Formula  Space group  System  Theory  Result
C4 Cr2 Nb1 Ta1  R$\bar{3}$m, #166  -  SevenNet-0 (machine-learned potential)  volume 10.1 Å3/atom
Ga3 Sc5  C2/m, #12  hafnium replacing scandium (HfSc) (site 3 of 4), 1 in 20  DFT-HSE06  electronic density of states near the Fermi level (within about 0.4 eV) 0.547 states/eV per atom